compound  space group  theory  remark  surface energy γ [J m⁻²]
BaSrNiWO6(331)  F-43m  r²SCAN  may be polar  1.22